Compound & Case & Theory & Remark & Bader charge on O in the ground state [e] & Bader charge on O in the core-hole state, including the charge of the hole [e] \\
\hline
α-cristobalite SiO2(101) with 4.9 single silanols per nm² & surface O atom (bonded to Si, and to Mo of the adsorbate; 0.3 Å below the adsorbate-free surface's top heavy atom) beside the adsorbed product of the step O-Mo(NtBu)2(NMe2)* + H → O-Mo(NtBu)2* + HNMe2 (earlier: Mo(NtBu)2(NMe2)2 binds at O-H and loses NMe2 as HNMe2), coverage 0.61 per nm² & r²SCAN on r²SCAN+rVV10 geometries & the product may have lower forms & -1.45 & -0.85 \\